Simulation summary

Y6BiAs2Te3 in C2/m by r2SCAN+rVV10 => CIE L* 59, color coordinate a* 1, yellowness (b*) -7, chroma (C*ab) 7